First-principles data

- step CH3CH(CH3)OH* → CH3C(CH3)OH* + H* on hfac-precovered Rh(111) (1.3 hfac/nm²), 1.57 nm² cell, hfac: hexafluoroacetylacetonate: harmonic transition-state theory on r²SCAN+rVV10//rev-vdW-DF2 (remark: the same calculation in rev-vdW-DF2 missed its lab check on clean surfaces' barriers; any barrier to entering the layer is left out; the slab's lower magnetic state isn't used; may be too fast, as any rise to the separated fragments isn't counted) log10 of the reactive sticking probability at 300 °C, assuming no blocking by the layer 0.0